Simulation summary

r²SCAN predicts that the (012) surface of Na6LiAl3Ge2O12 (P1) (remark: perhaps lowered by a distortion) has a surface energy of 1.08 J/m².
r²SCAN+rVV10 predicts that a (102) slab of Ge<sub>2</sub>IrNi (#4) (without spin polarization) has a surface energy of 1.03 J/m².
r²SCAN predicts that the (110) surface of Ac2Te2O7 (Fd-3m) (remark: perhaps lowered by a distortion) has a surface energy of 0.27 J/m².
r²SCAN+U predicts that the (010) surface of Y2Be2MnSi2O10 (P21/c) has a surface energy of 1.36 J/m².
r²SCAN+U predicts that the (11-1) surface of Hf2TiO6 (P21/c) has a surface energy of 1.31 J/m².
r²SCAN+rVV10 predicts that a (112) slab of CdMgS<sub>4</sub>Si (#82) has a surface energy of 0.71 J/m².
r²SCAN predicts that the (201) surface of TiSi (P213) has a surface energy of 1.25 J/m².
r²SCAN predicts that a (320) slab of As<sub>2</sub>BGa (#33) has a surface energy of 0.77 J/m².
r²SCAN+rVV10 gives the (001) surface of Y2Si3 (Amm2) a surface energy of 0.97 J/m².
r²SCAN+rVV10 gives a (001) slab of GdO<sub>4</sub>Rb<sub>2</sub>Sc (#10) a surface energy of 0.77 J/m².
r²SCAN predicts that a (11-1) slab of Cu<sub>2</sub>HfMgO<sub>4</sub> (#10) has a surface energy of 0.85 J/m².
r²SCAN predicts that a (031) slab of CuO<sub>3</sub>Zn<sub>2</sub> (#44) (remark: may be polar) has a surface energy of 1.14 J/m².
r²SCAN+rVV10 gives the (001) surface of Cu2Al2Te3S (C2) a surface energy of 0.57 J/m².
r²SCAN gives a (110) slab of GaIn<sub>4</sub>Mg<sub>3</sub> (#139) a surface energy of 0.53 J/m².
r²SCAN+rVV10 gives a (10-17) slab of BiNaTe<sub>2</sub> (#166) a surface energy of 0.40 J/m².
r²SCAN+rVV10 gives a (11-20) slab of F<sub>8</sub>S (#148) a surface energy of 0.07 J/m².
r²SCAN predicts that the (111) surface of LiTiTa3N5 (Pmm2) has a surface energy of 2.32 J/m².
r²SCAN+rVV10 predicts that a (110) slab of Pb<sub>2</sub>Te<sub>3</sub> (#15) (remark: perhaps lowered by a distortion) has a surface energy of 0.38 J/m².
r²SCAN predicts that a (110) slab of Cd<sub>3</sub>O<sub>5</sub>Si (#129) has a surface energy of 1.11 J/m².
r²SCAN gives a (40-1) slab of Cr<sub>2</sub>FeS<sub>4</sub> (#12) a surface energy of 0.69 J/m².
r²SCAN gives a (105) slab of GeS<sub>6</sub>Zn<sub>4</sub> (#122) (remark: may be polar) a surface energy of 0.62 J/m².
r²SCAN+rVV10 predicts that a (001) slab of MoO<sub>8</sub>Pb<sub>2</sub>S (#82) has a surface energy of 0.46 J/m².
r²SCAN+rVV10 predicts that a (0001) slab of CdO<sub>42</sub>Sn<sub>27</sub> (#146) has a surface energy of 0.13 J/m².
r²SCAN gives a (123) slab of BeN<sub>4</sub>WZn<sub>2</sub> (#82) (remark: may be polar) a surface energy of 1.76 J/m².
r²SCAN gives a (31-42) slab of Hf<sub>12</sub>N<sub>13</sub> (#148) a surface energy of 1.67 J/m².
r²SCAN gives the (100) surface of GeSi4C5 (P21) a surface energy of 2.68 J/m².
GGA-PBEsol predicts that a (10-15) slab of BiHf<sub>2</sub> (#194) has a surface energy of 1.30 J/m².
r²SCAN gives the (11-20) surface of Al2W3N6 (P63/mcm) a surface energy of 2.88 J/m².
r²SCAN gives a (001) slab of Al<sub>4</sub>Au<sub>2</sub>CoOs<sub>2</sub> (#139) a surface energy of 1.14 J/m².
r²SCAN predicts that a (121) slab of O<sub>4</sub>PtSr<sub>2</sub> (#55) (remark: may be polar) has a surface energy of 1.26 J/m².
r²SCAN gives a (331) slab of half-Heusler NiSbZn (without spin polarization) a surface energy of 1.04 J/m².
r²SCAN predicts that a (111) slab of Mo<sub>3</sub>N<sub>6</sub>Zr (#31) has a surface energy of 2.46 J/m².